Calculated properties

Within OFR2, Cd substituting for Si in Y5Si3 [P63/mcm] (1 in 18) (remark: doubtful: it includes the strain energy of another functional's geometry) is found to have a substitutional energy of 1.8 eV.
Within DFT (r2SCAN), Ge3Si [R3m] is found to have an a-axis length of 3.967 angstrom and a c of 38.86 angstrom.
Within rMS-RPBEl, the (101) surface of PdIn4 [P4/nbm] (8.5 Å film) (remark: doubtful: it includes the strain energy of another functional's geometry) is found to have an E_surf of 0.6 J/m^2.
HfTi2SiO8(100) [Imm2] (thickness t = 9.6 Å) was studied in hybrid DFT (HSE06), where its avg. NN distance rNN equals 1.799 angstrom, its film thickness t from the outermost nuclear positions equals 8.999 angstrom and its shortest nearest-neighbor distance equals 1.710 angstrom.